Relaxed structures from a DFT study of N on O's site near the interface of SiO2 on the polar faces of Al0.25Ga0.75N

They can include metastable forms and reference structures, such as a clean host or a free molecule. Learned potentials proposed many of the starting structures, and made any amorphous part.

A periodic cell (Al20Ga59H6N76O72Si33, net moment 1 μB), relaxed in r2SCAN:
266
Lattice="11.4786 0 0 -0.4415 11.4701 0 0.8757 -0.6175 24.9292" pbc="T T T"
H 4.156 2.691 0.02
N 8.531 7.199 0.45
N 9.473 4.165 0.678
N 4.657 11.079 0.741
N 1.95 0.36 0.817
N 6.302 4.854 0.752
N 3.319 5.653 0.825
N 0.228 6.451 0.758
N 5.476 7.839 0.755
N 10.823 9.569 0.823
N 10.43 1.112 0.892
N 7.287 1.889 0.859
N 1.089 3.357 0.867
N 7.804 10.306 0.86
N 4.184 2.642 1.038
N 2.394 8.775 1.072
Ga 8.082 5.404 1.236
Ga 10.341 7.711 1.237
Ga 7.26 8.48 1.334
Ga 4.223 9.279 1.302
Ga 6.833 0.09 1.402
Ga 3.776 0.812 1.429
Al 0.657 1.609 1.432
Ga 9.079 2.391 1.381
Ga 11.214 4.686 1.354
Al 5.069 6.103 1.439
Ga 1.968 6.946 1.427
Al 1.089 10.064 1.382
Al 9.518 10.841 1.415
Ga 5.964 3.143 1.527
Ga 2.833 3.907 1.527
N 8.081 5.442 3.244
N 10.316 7.716 3.223
N 6.825 0.086 3.348
N 0.671 1.625 3.309
N 9.024 2.395 3.335
N 11.216 4.678 3.302
N 5.049 6.187 3.335
N 7.204 8.47 3.283
N 4.182 9.212 3.333
N 1.122 9.995 3.289
N 9.483 10.784 3.299
N 3.753 0.836 3.377
N 5.959 3.188 3.442
N 2.848 3.967 3.442
N 2.009 6.968 3.391
Ga 10.367 1.111 3.93
Ga 9.434 4.199 3.929
Ga 0.189 6.465 3.927
Ga 8.559 7.209 3.912
Al 5.477 7.962 3.922
Al 2.43 8.751 3.927
Ga 10.804 9.495 3.901
Ga 7.706 10.263 3.938
Ga 1.975 0.329 3.95
Ga 7.268 1.867 3.994
Ga 4.175 2.635 4.004
Ga 1.059 3.411 3.978
Al 6.373 4.957 3.951
Al 3.311 5.717 3.987
Ga 4.627 11.007 3.977
N 6.37 4.963 5.846
N 5.46 8.01 5.828
N 10.802 9.507 5.844
N 1.965 0.342 5.881
N 10.354 1.107 5.87
N 7.235 1.835 5.93
N 4.156 2.643 5.938
N 1.021 3.434 5.908
N 9.478 4.207 5.883
N 3.276 5.743 5.877
N 0.21 6.443 5.893
N 8.562 7.237 5.868
N 2.437 8.737 5.858
N 7.662 10.302 5.898
N 4.639 11.006 5.937
Al 6.806 0.084 6.511
Ga 3.734 0.834 6.519
Ga 0.64 1.62 6.514
Ga 9.022 2.394 6.477
Ga 5.942 3.182 6.521
Ga 2.809 3.947 6.493
Al 11.212 4.69 6.484
Ga 8.12 5.456 6.541
Ga 5.055 6.234 6.545
Al 1.959 6.977 6.452
Ga 10.334 7.739 6.493
Ga 7.217 8.499 6.525
Al 4.18 9.246 6.482
Ga 1.086 10.025 6.49
Ga 9.465 10.781 6.475
N 6.792 0.109 8.406
N 9.01 2.387 8.397
N 2.829 3.918 8.424
N 11.207 4.668 8.368
N 1.953 6.959 8.353
N 10.306 7.774 8.437
N 4.209 9.23 8.394
N 9.471 10.773 8.41
N 3.696 0.885 8.469
N 0.672 1.581 8.453
N 5.895 3.231 8.473
N 8.064 5.443 8.495
N 5.09 6.245 8.533
N 7.166 8.48 8.489
N 1.092 10.096 8.452
Ga 2.407 8.76 8.935
Ga 10.335 1.105 9.009
Ga 7.238 1.913 9.041
Al 4.14 2.679 8.959
Ga 9.443 4.167 9.049
Ga 0.143 6.463 8.97
Ga 7.691 10.283 9.02
Ga 4.587 11.043 9.044
Al 1.978 0.371 9.081
Ga 1.053 3.395 9.075
Ga 3.3 5.685 9.056
Ga 8.547 7.239 9.128
Ga 10.807 9.54 9.106
Al 6.347 4.955 9.164
Al 5.451 8.008 9.175
N 4.097 2.74 10.79
N 10.318 1.128 10.912
N 0.174 6.494 10.894
N 2.383 8.69 10.864
N 7.718 10.296 10.934
N 2.003 0.399 11.028
N 7.273 1.925 10.989
N 1.006 3.321 11.022
N 9.45 4.112 10.96
N 3.222 5.729 11.04
N 4.545 11.032 11.033
N 6.326 4.947 11.127
N 8.563 7.245 11.065
N 10.849 9.586 11.103
Al 1.896 6.961 11.199
N 5.364 8.087 11.165
Ga 6.81 0.119 11.513
Ga 3.816 1.014 11.515
Al 0.568 1.55 11.598
Al 9.033 2.378 11.581
Ga 5.835 3.094 11.582
Ga 11.212 4.685 11.56
Ga 1.2 10.054 11.61
Ga 9.455 10.837 11.561
Ga 2.768 3.903 11.675
Ga 8.173 5.415 11.682
Ga 7.242 8.54 11.688
Al 3.96 9.343 11.658
Ga 4.981 6.23 11.834
Ga 10.354 7.748 11.769
O 5.076 2.008 13.023
O 2.611 9.768 13.092
O 11.722 0.99 13.224
H 2.821 3.813 13.194
O 6.946 -0.081 13.279
O 9.302 2.149 13.276
O 11.363 5.18 13.297
H 10.559 7.874 13.282
O 8.663 5.266 13.406
O 7.576 8.905 13.451
O 4.923 6.116 13.668
O 9.099 11.053 13.744
Si 10.295 1.105 13.986
Si 7.522 10.403 14.018
Si 10.052 5.277 14.217
Si 5.188 2.335 14.622
O 3.186 7.748 14.689
Si 2.923 9.334 14.675
O 6.333 3.502 14.757
O 4.325 10.109 14.84
Si 4.066 6.408 15.002
O 3.702 2.733 15.128
O 10.03 6.605 15.186
O 10.127 4.049 15.256
O 2.947 5.25 15.276
O 5.658 1.077 15.494
O 10.589 1.49 15.527
O 6.897 10.458 15.517
O 1.119 3.252 15.695
Si 5.365 10.967 15.74
Si 2.658 3.752 15.827
O 1.756 9.648 15.752
O 7.667 5.665 15.889
Si 11.03 2.988 16.035
Si 7.058 4.147 16.068
Si 8.863 6.739 16.279
O 4.946 6.632 16.386
O 8.522 8.329 16.503
O 10.724 9.827 16.525
O 8.084 3.091 16.742
Si 0.752 9.452 17.036
O 5.852 4.313 17.145
O 4.872 10.672 17.228
Si 9.321 9.506 17.3
O 2.962 3.734 17.395
O 10.577 3.113 17.599
O 0.691 7.909 17.615
O 8.425 10.826 17.612
Si 5.475 5.786 17.703
O 9.364 6.254 17.743
Si 9.013 3.037 18.083
O 1.231 10.511 18.192
O 6.804 6.31 18.528
Si 5.247 -0.221 18.72
Si 2.982 4.615 18.729
O 4.382 1.15 18.826
O 1.643 5.546 18.772
O 4.266 5.613 18.757
O 9.791 9.043 18.788
Si 8.327 0.137 18.95
O 8.824 1.661 18.884
Si 8.334 5.841 18.924
Si 1.174 7.092 18.959
O 8.519 4.234 19.077
O 6.747 0.131 19.151
O 2.509 7.92 19.315
O 4.197 10.014 19.556
Si 1.537 -0.401 19.734
O 3.144 3.473 19.864
O 2.132 1.072 20.013
Si 3.54 1.903 20.009
O 11.46 -0.433 20.145
Si 9.824 9.953 20.142
O 11.517 7.016 20.155
O 8.48 10.828 20.244
O 8.831 6.583 20.268
Si 3.096 9.082 20.255
O 1.861 10.028 20.708
Si 10.131 7.231 20.987
O 4.49 1.863 21.316
O 9.967 8.819 21.267
O 3.68 8.295 21.506
O 5.66 -0.359 22.151
Si 5.34 1.175 22.51
O 10.07 6.606 22.516
O 6.722 1.84 23.08
Si 3.484 8.365 23.094
O 10.495 2.025 23.322
O 11.499 4.551 23.327
O 1.629 0.486 23.364
O 8.846 4.107 23.394
O 4.834 6.157 23.416
O 7.361 6.271 23.37
O 2.751 4.452 23.471
O 8.496 8.35 23.547
O 2.845 9.82 23.541
O 5.269 3.687 23.586
Si 8.916 6.782 23.645
O 2.33 7.298 23.552
N 5.156 8.525 23.638
Ga 5.809 10.276 23.638
O 10.207 10.377 23.581
O 7.559 10.786 23.605
O 4.182 0.917 23.715
Ga 7.099 3.567 23.718
Ga 11.372 0.553 23.841
Si 10.333 3.552 23.782
Ga 1.417 5.653 23.761
Si 6.034 7.112 23.925
Si 2.961 -0.129 23.969
Si 4.215 4.791 23.976
Si 8.767 9.858 24.016
H 11.687 9.028 24.729
H 8.075 1.214 24.765
H 2.057 2.808 24.775

A periodic cell (Al20Ga59H6N76O72Si33, charge -1), relaxed in r2SCAN:
266
Lattice="11.4786 0 0 -0.4415 11.4701 0 0.8757 -0.6175 24.9292" pbc="T T T"
N 8.534 7.152 0.511
N 2.317 8.809 0.472
N 5.457 7.966 0.615
N 9.435 4.133 0.687
N 3.334 5.712 0.728
N 0.191 6.426 0.728
N 6.27 4.883 0.754
N 7.808 10.358 0.829
N 4.614 11.045 0.828
N 1.938 0.41 0.874
N 10.429 1.125 0.94
N 7.25 1.886 0.857
N 4.147 2.665 0.946
N 1.071 3.386 0.861
N 10.78 9.55 0.871
Ga 10.319 7.698 1.243
Ga 4.135 9.296 1.208
Ga 6.771 0.066 1.341
Ga 11.183 4.68 1.35
Ga 8.061 5.389 1.256
Al 5.065 6.21 1.337
Ga 1.956 7.022 1.28
Ga 7.226 8.533 1.27
Al 1.089 10.057 1.279
Ga 3.789 0.818 1.385
Ga 9.038 2.365 1.395
Ga 2.832 3.968 1.422
Al 9.513 10.851 1.438
Al 0.649 1.642 1.464
Ga 5.928 3.15 1.486
N 10.304 7.712 3.228
N 7.188 8.485 3.245
N 1.131 9.98 3.214
N 6.822 0.09 3.332
N 0.657 1.638 3.333
N 9.002 2.398 3.349
N 11.198 4.679 3.299
N 8.066 5.439 3.25
N 5.042 6.22 3.264
N 1.995 7.003 3.273
N 4.128 9.19 3.272
N 9.475 10.789 3.317
N 3.735 0.869 3.362
N 5.935 3.198 3.41
N 2.84 3.997 3.366
Ga 1.972 0.32 3.9
Ga 10.351 1.119 3.927
Ga 1.065 3.429 3.948
Ga 9.418 4.199 3.924
Al 6.344 4.971 3.906
Al 3.298 5.75 3.899
Ga 0.191 6.472 3.877
Ga 8.536 7.222 3.882
Al 5.454 7.983 3.868
Al 2.412 8.751 3.893
Ga 10.813 9.496 3.861
Ga 7.688 10.271 3.914
Ga 4.604 11.005 3.885
Ga 7.236 1.866 3.968
Ga 4.15 2.657 3.963
N 6.35 4.968 5.815
N 3.26 5.754 5.815
N 8.547 7.24 5.849
N 5.448 8.017 5.792
N 2.422 8.731 5.832
N 10.798 9.506 5.821
N 1.955 0.333 5.85
N 10.342 1.108 5.872
N 7.216 1.839 5.915
N 4.141 2.653 5.91
N 1.021 3.439 5.887
N 9.466 4.208 5.88
N 0.21 6.443 5.862
N 7.651 10.3 5.887
N 4.625 11.001 5.89
Al 1.951 6.976 6.424
Al 4.168 9.251 6.442
Ga 9.455 10.774 6.449
Al 6.787 0.081 6.475
Ga 3.728 0.831 6.47
Ga 0.638 1.619 6.477
Ga 9.003 2.392 6.457
Ga 5.925 3.185 6.491
Ga 2.805 3.958 6.458
Al 11.207 4.69 6.455
Ga 8.103 5.459 6.512
Ga 5.039 6.242 6.5
Ga 10.326 7.736 6.455
Ga 7.203 8.5 6.499
Ga 1.077 10.023 6.462
N 11.204 4.66 8.347
N 1.95 6.952 8.334
N 6.784 0.101 8.385
N 3.693 0.878 8.441
N 0.67 1.573 8.428
N 8.998 2.379 8.384
N 2.829 3.914 8.401
N 10.297 7.763 8.413
N 4.202 9.224 8.371
N 1.087 10.087 8.435
N 9.461 10.761 8.397
N 5.889 3.223 8.454
N 8.057 5.439 8.476
N 5.083 6.239 8.506
N 7.157 8.474 8.475
Al 4.137 2.669 8.937
Ga 0.137 6.455 8.942
Ga 2.405 8.754 8.912
Al 1.978 0.363 9.049
Ga 10.33 1.098 8.975
Ga 7.228 1.901 9.025
Ga 1.052 3.384 9.043
Ga 9.436 4.159 9.021
Ga 3.298 5.677 9.032
Ga 7.677 10.276 9.005
Ga 4.583 11.036 9.023
Al 6.341 4.945 9.136
Ga 8.536 7.235 9.11
Ga 10.8 9.528 9.075
Al 5.444 8.001 9.152
N 4.101 2.721 10.779
N 10.316 1.113 10.885
N 9.45 4.095 10.938
N 0.171 6.48 10.874
N 2.38 8.68 10.853
N 7.708 10.283 10.933
N 2.005 0.382 11.007
N 7.271 1.906 10.983
N 1.008 3.298 10.995
N 3.222 5.714 11.024
N 4.55 11.015 11.024
N 6.331 4.926 11.105
N 8.553 7.238 11.059
N 10.846 9.568 11.083
Al 1.895 6.947 11.175
N 5.361 8.07 11.155
Ga 6.809 0.106 11.536
Ga 3.818 0.993 11.501
Ga 11.216 4.664 11.524
Ga 9.452 10.822 11.52
Al 0.563 1.526 11.574
Al 9.035 2.36 11.565
Ga 5.834 3.074 11.576
Ga 1.197 10.041 11.579
Ga 2.766 3.884 11.657
Ga 8.176 5.399 11.663
Ga 10.351 7.731 11.748
Ga 7.234 8.534 11.704
Al 3.96 9.327 11.653
Ga 4.989 6.207 11.807
O 5.073 1.967 13.032
O 2.661 9.739 13.105
O 11.711 0.922 13.188
H 2.817 3.786 13.177
O 6.951 -0.059 13.311
O 9.319 2.113 13.259
O 11.395 5.121 13.27
H 10.554 7.845 13.264
O 8.697 5.238 13.384
O 7.506 8.911 13.481
O 4.983 6.023 13.639
O 9.078 11.02 13.803
Si 10.295 1.056 13.976
Si 7.487 10.405 14.077
Si 10.087 5.221 14.192
Si 5.2 2.267 14.638
O 3.269 7.689 14.619
Si 2.997 9.272 14.674
O 6.379 3.407 14.761
O 4.385 10.045 14.887
Si 4.135 6.351 14.97
O 3.726 2.715 15.138
O 10.152 3.989 15.232
O 10.097 6.536 15.176
O 2.992 5.226 15.268
O 10.636 1.447 15.507
O 5.6 1.019 15.569
O 6.878 10.464 15.596
O 1.152 3.234 15.697
Si 2.689 3.738 15.836
O 1.892 9.545 15.821
O 7.744 5.578 15.882
Si 5.329 10.916 15.872
Si 11.066 2.943 16.021
Si 7.114 4.065 16.059
O 5.034 6.585 16.341
Si 8.94 6.652 16.282
O 8.627 8.251 16.504
O 10.925 9.619 16.611
O 8.125 2.997 16.735
O 5.911 4.262 17.133
Si 0.965 9.384 17.158
Si 9.481 9.373 17.323
O 4.744 10.59 17.338
O 2.982 3.746 17.404
O 10.613 3.05 17.586
O 8.66 10.751 17.585
Si 5.571 5.754 17.668
O 9.452 6.162 17.739
O 1.073 7.927 17.904
Si 9.054 2.953 18.077
O 1.396 10.544 18.227
O 6.906 6.267 18.485
O 4.37 5.613 18.728
Si 3.11 4.587 18.759
O 9.868 8.893 18.825
Si 5.319 -0.441 18.901
Si 8.458 0.015 18.901
O 8.863 1.568 18.869
O 1.8 5.521 18.942
Si 8.415 5.769 18.926
O 6.883 -0.12 19.006
O 8.559 4.152 19.062
O 4.488 0.929 19.171
Si 1.37 7.048 19.266
Si 1.636 -0.382 19.761
O 3.347 3.43 19.846
O 4.399 9.748 19.794
O 2.08 1.155 19.99
O 2.613 7.772 19.994
Si 3.553 1.856 20.148
O 11.121 10.89 20.147
Si 9.917 9.82 20.166
O 8.579 10.723 20.23
O 8.9 6.484 20.279
O 11.563 6.888 20.256
Si 3.227 9.083 20.715
O 2.059 10.204 20.793
Si 10.178 7.107 21.064
O 10.025 8.708 21.309
O 4.256 1.908 21.596
O 6.022 0.014 21.671
O 3.604 8.682 22.231
Ga 6.451 10.194 22.521
Si 5.32 1.152 22.556
O 10.115 6.426 22.553
N 6.302 8.485 22.619
O 5.399 4.245 23.205
O 1.592 7.274 23.245
O 11.516 4.269 23.287
O 8.312 -0.574 23.421
O 10.321 1.882 23.374
O 6.438 1.966 23.393
O 8.825 4.02 23.362
O 2.796 4.677 23.363
O 1.685 0.854 23.502
O 7.455 6.185 23.454
O 4.304 0.374 23.625
O 4.67 6.648 23.57
Si 2.739 8.338 23.579
O 8.863 8.31 23.628
O 10.425 10.336 23.645
Ga 7.05 3.756 23.731
Ga 1.235 5.546 23.706
Si 8.99 6.718 23.7
Si 6.197 7.3 23.678
O 1.998 9.803 23.74
Si 10.261 3.424 23.797
Ga 11.408 0.57 23.891
Si 4.243 5.102 23.851
Si 2.83 -0.124 24.038
Si 8.932 9.859 23.996
H 8.065 1.237 24.761
H 1.979 2.756 24.765
H 11.603 9.027 24.778
H 5.142 2.053 24.86

A periodic cell (Al20Ga59H6N76O72Si33, charge +1), relaxed in r2SCAN:
266
Lattice="11.4786 0 0 -0.4415 11.4701 0 0.8757 -0.6175 24.9292" pbc="T T T"
N 8.47 7.08 0.427
N 2.294 8.833 0.437
N 4.584 11.023 0.548
N 9.425 4.123 0.706
N 6.249 4.849 0.74
N 3.292 5.714 0.69
N 0.166 6.434 0.685
N 5.425 7.885 0.658
N 1.855 0.405 0.832
N 1.025 3.373 0.824
N 10.732 9.53 0.794
N 7.751 10.254 0.757
N 10.341 1.086 0.874
N 7.214 1.885 0.883
N 4.122 2.67 0.942
Ga 10.28 7.68 1.205
Ga 4.088 9.271 1.216
Ga 6.76 0.048 1.316
Ga 3.716 0.817 1.302
Ga 8.035 5.346 1.34
Ga 1.918 7.028 1.274
Ga 7.219 8.451 1.252
Al 1.029 10.054 1.263
Al 0.564 1.63 1.431
Ga 9.005 2.343 1.42
Ga 2.778 3.956 1.41
Ga 11.181 4.691 1.358
Al 5.011 6.144 1.378
Al 9.448 10.805 1.386
Ga 5.892 3.123 1.519
N 1.966 6.994 3.244
N 10.26 7.693 3.18
N 7.158 8.447 3.209
N 4.102 9.197 3.202
N 1.086 9.963 3.174
N 6.763 0.056 3.268
N 3.712 0.829 3.267
N 0.606 1.622 3.292
N 8.97 2.377 3.346
N 2.798 3.978 3.339
N 11.167 4.673 3.284
N 8.027 5.413 3.27
N 5.003 6.187 3.265
N 9.424 10.765 3.261
N 5.898 3.181 3.416
Ga 10.766 9.48 3.844
Ga 1.932 0.307 3.868
Ga 10.314 1.085 3.925
Ga 4.105 2.628 3.946
Ga 1.025 3.407 3.944
Ga 9.398 4.174 3.944
Al 6.303 4.946 3.944
Al 3.253 5.726 3.908
Ga 0.156 6.467 3.878
Ga 8.509 7.206 3.896
Al 5.423 7.963 3.855
Al 2.372 8.745 3.874
Ga 7.648 10.241 3.896
Ga 4.563 10.997 3.91
Ga 7.201 1.839 3.965
N 1.929 0.322 5.808
N 6.318 4.953 5.824
N 3.227 5.738 5.803
N 0.18 6.435 5.841
N 8.518 7.227 5.838
N 5.411 8.007 5.764
N 2.398 8.723 5.795
N 10.766 9.493 5.789
N 10.312 1.087 5.852
N 7.185 1.815 5.893
N 4.105 2.63 5.877
N 0.989 3.424 5.868
N 9.439 4.192 5.875
N 7.615 10.287 5.851
N 4.592 10.989 5.87
Al 1.923 6.968 6.421
Al 4.136 9.236 6.448
Ga 9.423 10.757 6.446
Al 6.76 0.065 6.481
Ga 3.691 0.82 6.478
Ga 0.609 1.602 6.473
Ga 8.975 2.373 6.461
Ga 5.89 3.163 6.494
Ga 2.775 3.941 6.461
Al 11.181 4.679 6.458
Ga 8.076 5.445 6.524
Ga 5.003 6.231 6.511
Ga 10.299 7.728 6.46
Ga 7.17 8.488 6.497
Ga 1.048 10.013 6.451
N 11.183 4.655 8.337
N 1.928 6.948 8.318
N 6.758 0.09 8.374
N 3.669 0.87 8.429
N 0.646 1.562 8.411
N 8.975 2.369 8.375
N 5.862 3.21 8.441
N 2.809 3.904 8.391
N 10.276 7.758 8.402
N 4.174 9.216 8.361
N 1.064 10.078 8.413
N 9.436 10.751 8.378
N 8.035 5.429 8.469
N 5.057 6.232 8.499
N 7.131 8.467 8.456
Al 4.114 2.66 8.948
Ga 0.119 6.451 8.947
Ga 2.377 8.744 8.927
Al 1.953 0.352 9.048
Ga 10.306 1.085 8.978
Ga 7.205 1.892 9.03
Ga 1.029 3.377 9.042
Ga 9.416 4.151 9.025
Ga 3.269 5.672 9.04
Ga 7.657 10.267 9.007
Ga 4.559 11.027 9.03
Al 6.319 4.935 9.138
Ga 8.514 7.228 9.108
Ga 10.776 9.524 9.081
Al 5.42 7.996 9.155
N 4.087 2.713 10.784
N 10.3 1.107 10.879
N 9.433 4.093 10.936
N 0.153 6.479 10.867
N 2.36 8.675 10.865
N 7.694 10.28 10.922
N 1.988 0.376 10.994
N 7.254 1.904 10.976
N 0.993 3.298 10.984
N 3.202 5.709 11.025
N 8.535 7.235 11.045
N 4.532 11.013 11.02
N 6.318 4.919 11.095
N 5.343 8.072 11.143
N 10.828 9.569 11.077
Al 1.873 6.941 11.209
Ga 6.795 0.103 11.528
Ga 3.797 0.987 11.503
Ga 11.198 4.663 11.527
Ga 9.434 10.821 11.549
Al 0.55 1.529 11.563
Al 9.021 2.357 11.562
Ga 5.821 3.072 11.593
Ga 1.178 10.043 11.589
Ga 2.748 3.877 11.664
Ga 8.162 5.4 11.67
Ga 10.329 7.73 11.746
Ga 7.219 8.531 11.694
Al 3.943 9.327 11.668
Ga 4.98 6.206 11.798
O 5.085 2 13.055
O 2.67 9.767 13.118
O 11.722 0.945 13.181
H 2.796 3.757 13.182
O 6.952 -0.07 13.297
O 9.316 2.127 13.253
O 11.405 5.145 13.26
H 10.539 7.851 13.258
O 8.709 5.282 13.384
O 7.534 8.908 13.461
O 5.017 6.037 13.622
O 9.1 11.031 13.739
Si 10.306 1.079 13.964
Si 7.514 10.404 14.046
Si 10.1 5.249 14.192
O 3.311 7.721 14.587
Si 5.227 2.301 14.664
Si 3.025 9.299 14.689
O 6.404 3.446 14.779
Si 4.163 6.377 14.947
O 4.407 10.083 14.908
O 3.762 2.748 15.191
O 10.16 4.004 15.215
O 3.007 5.26 15.217
O 10.131 6.557 15.188
O 10.639 1.463 15.498
O 5.647 1.044 15.58
O 6.944 10.482 15.571
O 1.168 3.248 15.659
Si 2.693 3.786 15.817
O 7.781 5.619 15.914
O 1.938 9.538 15.866
Si 5.4 10.939 15.856
Si 11.084 2.963 16.002
Si 7.139 4.106 16.075
O 5.064 6.614 16.317
Si 8.983 6.694 16.3
O 8.687 8.297 16.529
O 10.979 9.673 16.699
O 8.148 3.037 16.751
O 5.937 4.307 17.153
Si 1.026 9.408 17.216
O 2.923 3.878 17.393
Si 9.517 9.416 17.375
O 4.92 10.578 17.352
O 10.646 3.087 17.572
O 8.661 10.773 17.645
Si 5.603 5.809 17.656
O 9.492 6.221 17.77
O 1.128 7.966 17.999
Si 9.092 3.001 18.076
O 1.502 10.555 18.285
O 6.933 6.316 18.497
O 4.391 5.706 18.714
Si 3.143 4.669 18.758
Si 5.413 -0.443 18.9
O 8.905 1.628 18.887
Si 8.44 5.811 18.931
O 9.898 8.938 18.886
Si 8.512 0.076 18.964
O 4.518 0.9 19.112
O 8.601 4.199 19.075
O 1.851 5.583 19.093
O 6.939 -0.053 19.178
Si 1.407 7.11 19.374
Si 1.747 -0.341 19.801
O 3.455 3.467 19.781
O 4.507 9.737 19.797
O 2.131 1.222 19.974
Si 3.622 1.891 20.051
O 2.615 7.861 20.155
Si 9.987 9.881 20.212
O 11.262 10.863 20.243
O 8.902 6.504 20.323
O 11.575 6.939 20.344
O 8.712 10.853 20.289
Si 3.344 9.166 20.769
O 2.245 10.35 20.87
Si 10.161 7.183 21.081
O 10.021 8.764 21.363
O 4.379 1.947 21.478
O 5.765 -0.238 22.073
O 3.781 8.756 22.319
Si 5.24 1.186 22.576
O 10.067 6.566 22.621
N 6.624 8.6 23.011
O 5.325 4.211 23.194
O 1.614 7.339 23.189
O 6.463 1.966 23.342
O 11.514 4.321 23.283
O 2.767 4.742 23.291
O 8.113 8.53 23.253
O 10.175 1.951 23.363
O 7.362 6.095 23.383
O 1.483 0.847 23.464
O 8.914 4.31 23.472
O 4.71 6.662 23.502
Ga 5.989 10.326 23.465
O 10.204 10.301 23.533
Si 2.736 8.411 23.555
O 1.992 9.867 23.646
O 8.106 -0.377 23.661
O 4.091 0.702 23.699
Ga 1.234 5.623 23.669
Si 8.969 6.035 23.658
Ga 11.216 0.538 23.831
Ga 6.94 3.714 23.778
Si 4.202 5.12 23.822
Si 6.21 7.18 23.821
Si 10.325 3.452 23.858
Si 8.703 9.923 23.927
Si 2.692 -0.045 24
H 1.927 2.755 24.728
H 11.564 8.988 24.701
H 8.046 1.223 24.786
H 5.078 2.086 24.859
